Computed values

formula; space group; system; functional; result
zircon-type HfSiO4; -; La replacing Hf; DD-RSH-CAM; "r_min(La–O), charge state q = +1 2.23 Å; distance of the La atom from the lattice site, charge +1 0.22 Å; r_min(La–O), charge state q = 0 2.30 Å; distance of the La atom from the lattice site, charge 0 0.01 Å; r_min(La–O), charge state q = -1 2.30 Å; distance of the La atom from the lattice site, charge -1 0.01 Å"
HfZrO4; P21; La on Zr's site, an ordered alloy; r²SCAN; "r_min(La–O), charge state q = 0 2.22 Å; distance of the La atom from the lattice site, charge 0 0.11 Å"
anatase TiO2; -; La replacing Ti; r²SCAN; "r_min(La–O), charge state q = +3 2.19 Å; distance of the La atom from the lattice site, charge +3 0.60 Å; r_min(La–O), charge state q = -1 2.19 Å; distance of the La atom from the lattice site, charge -1 0.10 Å"